Calculated properties

Within hybrid DFT (HSE06), Ga<sub>In</sub> (site 1 of 6) in monoclinic In<sub>3</sub>P<sub>2</sub>Sb (Cm, no. 8) (substitution level 1/18) is found to have a calculated E<sub>LUMO</sub> − E<sub>HOMO</sub> of 0.080 eV.
Se<sub>S</sub> in monoclinic Cd<sub>2</sub>K<sub>2</sub>STe<sub>2</sub> (C2/m, no. 12) (substitution level 1/4) was studied in r2SCAN+D3(BJ)-ATM, where its substitutional energy equals 0.29 eV.
Within HISS, orthorhombic LaO<sub>2</sub> (Amm2, no. 38) is found to have a calculated minimum direct band gap of 5.541 eV.
Within DFT (r2SCAN), the (110) Heusler GaRu<sub>2</sub>Mn surface (Fm-3m, no. 225) (t<sub>film</sub> = 4.2 Å) (remark: not the ground state; doubtful) is found to have a work function Φ of 4.43 eV.
A neutral O interstitial in Ca3TaO6 (R-3) (40-atom cell, from the pure elements) was studied in MACE-MPA-0 (machine-learned potential), where its defect formation enthalpy ΔH<sub>f</sub> equals -1.30 eV.
Within r2SCAN+D3(BJ), HfZrSe4I4 (P1) is found to have a hole effective mass (harmonic mean over directions) of 1.071 m₀ and a mixing enthalpy with respect to P-1 ZrSe<sub>2</sub>I<sub>2</sub> and P-1 HfSe<sub>2</sub>I<sub>2</sub> of 0.149 meV/atom.
orthorhombic LaS<sub>2</sub> (Immm, no. 71) was studied in r2SCAN+D4, where its calculated VBM–CBM gap equals 1.96 eV.
Within SevenNet-l3i5 (machine-learned potential), CoAg3Cu4 (R3m) is found to have a B<sub>0</sub> of 131 GPa.